Calculated properties

## Mg2Cd2Zn3O7 (space group R3m, #160), +2.4% biaxial strain in the (0001) plane
GGA-PBE results
remark: doubtful: the gap is so narrow that the bands may be inverted
electron band mass: 0.13 mₑ